First-principles data

Crystal  Symmetry  System  Theory  Density of states within about 0.4 eV of the Fermi level [states/eV per atom]
Si6C  R3m  S incorporated on the C sublattice (site 1 of 2), 1 out of 8  AM05  0.074